Calculated properties

PBE+D3(BJ) predicts that C substituting for N (next to 2 Al and 2 In) in In2Ga2AlN5 (Imm2) (10% C) (remark: doubtful: the moment doesn't fit the electron count, so bands are partly filled on this k-mesh) has a net spin moment of the cell of 0.875 μB and a largest spin moment on one atom of 0.208 μB. r²SCAN+D4 predicts that a two-dimensional structure of AlSe (C2/m) (1 layer) has a hole mass (harmonic mean over directions) of 0.751 m_e. DFT (PBEsol) predicts that neutral C on the Si site (next to 2 C) in Si4CGe3 (Amm2) (32-atom cell, from the pure elements) has a formation energy of 3.99 eV. PBE+D3(BJ) predicts that CaBiS2F (P4/nmm) has a lattice constant a of 3.925 Å, a lattice constant c of 13.74 Å, a density of 5.211 g/cm³, a mean distance to the nearest neighbour of 2.510 Å and a mean spacing of the layers of 13.74 Å.